Calculated properties

Crystal  Symmetry  Case  Theory  Remark  Surface energy [J m-2]
V3Mo4(100) surface  I4/mmm  4.6 Å film  DFT-HSE06  doubtful: it includes the strain energy of another functional's geometry  3.53
Mo2C  Pnnm  (001) surface, 10.5 Å film  DFT-PBEsol  -  3.49
V4Pt5Au(110) surface  P4/mmm  7.6 Å film  r2SCAN+SOC  doubtful: it includes the strain energy of another functional's geometry  2.56
Cs2CuAuCl6(100) surface  I4/mmm  14.2 Å film  PBEsol+U  doubtful: it includes the strain energy of another functional's geometry  0.11
CsTlO2  R-3m  (11-20) surface, 7.1 Å film  MACE-MPA-0+D3(BJ) (machine-learned potential)  -  0.41
Zr3FeAl3Si2(10-10) surface  P-62m  22.8 Å film  vdW-DF3-opt2  doubtful: it includes the strain energy of another functional's geometry  1.73
RhCu2  P-3m1  (0001) surface, 18.8 Å film  BLYP  doubtful: it includes the strain energy of another functional's geometry  1.02
ordered In0.2Ga0.8P0.4As0.6(100) surface  I-4m2  8.0 Å film  DFT-HSE06  -  0.69
Au8In(100) surface  C2/m  17.2 Å film  DFT-HSE06  doubtful: it includes the strain energy of another functional's geometry  0.90
double perovskite Ca2MgWO6(010) surface  -  8.3 Å film  DFT-r2SCAN  -  1.53
WPd3(100) surface  I4/mmm  5.8 Å film  WC  doubtful: it includes the strain energy of another functional's geometry  2.63
Hf5MoRu4(110) surface  P4/mmm  6.8 Å film  DFT-HSE06  doubtful: it includes the strain energy of another functional's geometry  2.67
SnHg3S4  I-42m  (100) surface, 6.0 Å film  r2SCAN+SOC  doubtful: it includes the strain energy of another functional's geometry  0.16
NiCu2Zn3(10-10) surface  P-3m1  3.5 Å film  DFT-r2SCAN  -  1.53
Co8Si(110) surface  I4/mmm  15.6 Å film  DFT-r2SCAN  -  2.48
AgCuAl(010) surface  P21/m  8.8 Å film  DFT-PBEsol  -  1.12
IrGa2O6(001) surface  Pnnm  12.5 Å film  DFT-HSE06  doubtful: it includes the strain energy of another functional's geometry  1.53
full-Heusler VRu2Ga(110) surface  -  6.3 Å film  DFT-HSE06  doubtful: it includes the strain energy of another functional's geometry  2.93
ScS(11-20) surface  P63/mmc  7.2 Å film  BEEF-vdW  doubtful: it includes the strain energy of another functional's geometry  1.11
LaIrRhAs2(100) surface  P4/nmm  6.5 Å film  rev-vdW-DF2  doubtful: it includes the strain energy of another functional's geometry  1.30
MgAg8Sn2(110) surface  C2/m  11.8 Å film  DFT-HSE06  doubtful: it includes the strain energy of another functional's geometry  0.88
La2Pd6Sn(10-11) surface  P-3m1  7.7 Å film  TM  doubtful: it includes the strain energy of another functional's geometry  1.35
V3Mo2Rh  P4/mmm  (110) surface, 8.6 Å film  DFT-r2SCAN  -  2.72
La2RhSn4(010) surface  Amm2  11.5 Å film  DFT-PBEsol  doubtful: the cell's symmetry or starting geometry may have kept it from a lower structure  1.15
ordered In0.6Ga0.4Te(110) surface  I4/mmm  9.1 Å film  PET-OMAD-S (machine-learned potential)  -  0.22
Pt2AuTe3(0001) surface  P-3m1  15.3 Å film  r2SCAN+SOC  doubtful: it includes the strain energy of another functional's geometry  0.25
HfPtPdCu  I-4m2  (100) surface, 5.9 Å film  DFT-PBEsol  -  2.34
Au3Sn2Bi(010) surface  P21/m  8.4 Å film  DFT (LDA)  doubtful: it includes the strain energy of another functional's geometry  0.77
Pd2Au2Ag3(110) surface  C2/m  11.0 Å film  DFT-HSE06  doubtful: it includes the strain energy of another functional's geometry  1.22
Mg6RhBi2  P-62m  (10-10) surface, 21.1 Å film  optB88-vdW  doubtful: it includes the strain energy of another functional's geometry  0.56
Y3Cu(110) surface  P4/mmm  7.3 Å film  r2SCAN+SOC  doubtful: it includes the strain energy of another functional's geometry  1.02
Hg2ZnSe3(11-20) surface  P3m1  8.4 Å film  DFT-r2SCAN  -  0.20